Calculated properties

HSE06 run on beta-Ga2O3, Ti_Ga, on Ga bonded to 6 O at 2.00 Å on average, magnetization 0 μB per cell at charge +1 and 1 μB per cell at charge 0 (remark: the host also self-traps holes; such barriers missed their lab check, and real ones can be far lower) finished: hole capture barrier Eb (classical, CCD, initial charge state q = 0) = 1.63 eV, Marcus barrier for hole capture in charge state 0 = 1.39 eV
HISS run on wurtzite AlN (P63mc), As_N, net magnetization 1 μB (q = +1), 0 μB (q = 0) (remark: from an extrapolated curve; such barriers missed their lab check, and real ones can be far lower) finished: hole capture barrier Eb (classical, CCD, initial charge state q = 0) = 0.25 eV
HSE06 run on alpha-GaN, F_N–S_N pair, total magnetic moment 0 μB for q = +3 and 1 μB for q = +2, metastable configuration at q = +3 (remark: one charge is never the lowest (negative U); the pair isn't bound at some charges; one vibration describes it poorly; such barriers missed their lab check, and real ones can be far lower) finished: hole capture barrier Eb (classical, CCD, initial charge state q = +2) = 0.10 eV
r²SCAN run on InGaZnO4 (P2/m), vacancy of In next to interstitial H, with its cations ordered, on the In site with 6 O neighbours at a mean 2.19 Å, net spin 1 μB at charge -1 and 0 μB at charge -2 (remark: such barriers missed their lab check, and real ones can be far lower) finished: classical e⁻ capture barrier (CCD curve crossing, q_initial = -1) = 0.18 eV
HSE06 run on cassiterite (SnO2), Tc_Sn, net magnetization 1 μB (q = +2), 2 μB (q = +1) (remark: such barriers missed their lab check, and real ones can be far lower) finished: classical e⁻ capture barrier (CCD curve crossing, q_initial = +2) = 0.52 eV, Marcus barrier height for electron trapping at the defect with charge +2 = 0.49 eV, hole capture barrier Eb (classical, CCD, initial charge state q = +1) = 0.00 eV, Marcus barrier for hole capture in charge state +1 = 0.00 eV
r²SCAN run on rutile (TiO2), Ru_Ti, total magnetic moment 3 μB for q = +1 and 2 μB for q = 0, metastable configuration at q = +1 (remark: the carrier changes its orbital on the way; depends on the cell's size; from an extrapolated curve; such barriers missed their lab check, and real ones can be far lower) finished: classical e⁻ capture barrier (CCD curve crossing, q_initial = +1) = 0.04 eV
r²SCAN run on α-Al2O3, C_O, total magnetic moment 1 μB for q = -1 and 0 μB for q = -2, metastable configuration at q = -1 (remark: such barriers missed their lab check, and real ones can be far lower) finished: classical e⁻ capture barrier (CCD curve crossing, q_initial = -1) = 0.91 eV, Marcus barrier height for electron trapping at the defect with charge -1 = 0.92 eV, Marcus barrier for hole capture in charge state -2 = 0.84 eV
HSE06 run on cubic Y2O3 (Ia-3), Cu_Y, on Y bonded to 6 O at 2.28 Å on average, magnetization 2 μB per cell at charge +2 and 1 μB per cell at charge +1 (remark: the same atoms are lower as another defect; the host also self-traps holes; such barriers missed their lab check, and real ones can be far lower) finished: hole capture barrier Eb (classical, CCD, initial charge state q = +1) = 0.12 eV
DD-r²SCAN run on 4H-SiC, O_C–V_C pair, hk configuration on C sites, total magnetic moment 1 μ_B for q = +3 and 0 μ_B for q = +2 (remark: one charge is never the lowest (negative U); the pair isn't bound at some charges; such barriers missed their lab check, and real ones can be far lower) finished: hole capture barrier Eb (classical, CCD, initial charge state q = +2) = 0.01 eV, Marcus barrier for hole capture in charge state +2 = 0.01 eV
DD-r²SCAN run on monoclinic HfO2 (P21/c), S on O's site next to a vacancy of O, on the O site with 3 Hf neighbours at a mean 2.08 Å and the O site with 3 Hf neighbours at a mean 2.08 Å, net spin 0 μB at charge 0 and 1 μB at charge -1, in a metastable form at charge 0 (remark: one charge is never the lowest (negative U); from an extrapolated curve; such barriers missed their lab check, and real ones can be far lower) finished: classical e⁻ capture barrier (CCD curve crossing, q_initial = 0) = 0.00 eV, Marcus barrier height for electron trapping at the defect with charge 0 = 0.01 eV